With EAM (force field), we obtain for PtPd5 [C2/m] a volume of 14.6 Å³ per atom. With HISS, we obtain for P_{Se} in a sheet of Mo2S2SeTe (1 in 6) (remark: doubtful) an ionisation energy of 5.60 eV.